First-principles data

formula  space group  case  theory  remark  result
InN₂Sc  Cmmm, no. 65  -  PBE  -  orientationally averaged effective hole mass (harmonic average) 0.481 m_e
Hf₄S₇Se  P3m1, no. 156  -1.5% isotropic strain within the (0001) plane  LDA  -  orientationally averaged effective hole mass (harmonic average) 0.305 m_e
HgInGaTe4  I-4  +2.25% biaxial strain in the (001) plane  r²SCAN  -  orientationally averaged effective hole mass (harmonic average) 0.223 m_e; energy relative to the unstrained structure 3.047 meV atom⁻¹; mean in-plane stress σ_∥ (positive = tensile) 0.603 GPa
ZnSiCl6  P-3  -  PBE  doubtful  orientationally averaged effective hole mass (harmonic average) 4.489 m_e
KLiO  I4/mmm  -  r²SCAN+D3(BJ)-ATM+SOC  doubtful  orientationally averaged effective hole mass (harmonic average) 3.824 m_e
BiMn₂O₇V  Cm, no. 8  (001) biaxial strain, ε_∥ = +2%, ε_⊥ = 0  LAK  doubtful  orientationally averaged effective hole mass (harmonic average) 2.466 m_e
BrCa₂Cl₃  P3m1, no. 156  -  PBE+D3(BJ)  -  orientationally averaged effective hole mass (harmonic average) 1.501 m_e; Hill shear modulus 9.15 GPa; Hill-averaged Young's modulus 23.20 GPa; C11 46.55 GPa; C12 12.25 GPa
AlGaInN₃  P3m1, no. 156  -2.25% isotropic strain within the (0001) plane  PBE  doubtful  orientationally averaged effective hole mass (harmonic average) 0.389 m_e
CdSnF6  R-3  -  revPBE  doubtful  orientationally averaged effective hole mass (harmonic average) 3.228 m_e
NbO₆Pb₂Sc  P4/mmm, no. 123  -  LAK  doubtful  orientationally averaged effective hole mass (harmonic average) 0.514 m_e
BaO₆SrTiZr  Pmm2, no. 25  (001) biaxial strain, ε_∥ = +4.5%, ε_⊥ = 0  PBEsol  -  orientationally averaged effective hole mass (harmonic average) 1.817 m_e; energy relative to the unstrained structure 57.49 meV atom⁻¹; mean in-plane stress σ_∥ (positive = tensile) 13.54 GPa
GeO₆Ti₂  C222, no. 21  -  PBEsol  doubtful  orientationally averaged effective hole mass (harmonic average) 2.250 m_e